At the DFT-PBEsol level, SrCaAsBr (R3m) shows a Θ_D (elastic) of 234.4 K.
According to DFT (LDA), CaPdAlSi2 (I-4m2) (+1.2% biaxial strain in the (100) plane) has a DOS near E_F (about ±0.2 eV) of 0.225 states/eV per atom.
According to MN15, InAl3P3As (Pmm2) (at 4.5 GPa) has a theoretical band gap of 3.13 eV.
At the DFT-HSE06 level, monoclinic In1 O4 Rb2 Tl1 (P2/m) ((010) in-plane biaxial strain of +2%) shows a theoretical band gap of 2.41 eV.
At the DFT (LDA) level, hexagonal H1 Sc1 Se1 (P-6m2) (remark: without LO-TO splitting) shows a highest-frequency Γ mode without LO–TO splitting of 1092 cm⁻¹.
According to DFT-r2SCAN, orthorhombic Mn1 Mo2 Pt4 V1 (Cmmm) (remark: doubtful) has a density ρ of 15.14 g/cm^3, a mean distance to the closest neighbouring atom of 2.712 Å, a unit cell dimension a of 5.456 Å, a unit-cell edge length b of 7.968 Å, a c-axis length of 5.439 Å and an average nearest-neighbor distance at the 12-coordinate Mo site of 2.755 Å.
At the DFT-PBEsol level, Er2Ni2Al (Immm) shows a DOS near E_F (about ±0.2 eV) of 2.899 states/eV per atom, an electron spin polarization in an energy window around E_F of -75.52 % and a max. atomic spin moment m_s of 2.545 Bohr magnetons.
At the DFT-r2SCAN level, WTiSiGe3 (Amm2) shows an electron-phonon coupling strength λ of 0.328 and an electronic mean free path at T = 300 K of 9.745 nm.